Computed values

Calculations on TlGaF4 [#15] with r²SCAN+rVV10 yield a mean atomic volume of 14.1 Å3/atom.
Calculations on La2PdAu [#11] with DFT-r2SCAN yield a mean atomic volume of 26.7 Å3/atom.